* Be₂ZnHgS₄ (Pm): sX-LDA hole eff. mass (directional harmonic avg.) 0.856 m₀, mixing enthalpy with respect to Pmn21 BeZnS₂ and Pmn21 BeHgS₂ 5.714 meV atom⁻¹
* ZnAlNO (Pca2₁): mBJ hole eff. mass (directional harmonic avg.) 1.259 m₀, median optical transition energy 10.82 eV
* CdMn₂Br₆ (P3̄1m): BEEF-vdW (remark: doubtful) hole eff. mass (directional harmonic avg.) 1.077 m₀
* SnSSe (C2/c): rVV10 hole eff. mass (directional harmonic avg.) 0.538 m₀
* AlIn3O6 (Imm2): r²SCAN+D3(BJ) (remark: doubtful) hole eff. mass (directional harmonic avg.) 3.078 m₀
* BeAg₂Cl₄ (I4̄2m): DFT (PBEsol) (remark: doubtful) hole eff. mass (directional harmonic avg.) 1.298 m₀
* Sb6S4Se2Te3 (Cm), sheet, 2 layers: DFT-LDA (remark: doubtful: the gap is so narrow that the bands may be inverted) hole eff. mass (directional harmonic avg.) 0.420 m₀
* SrAl₂S₂Se₂ (Cccm): LMBJ hole eff. mass (directional harmonic avg.) 0.920 m₀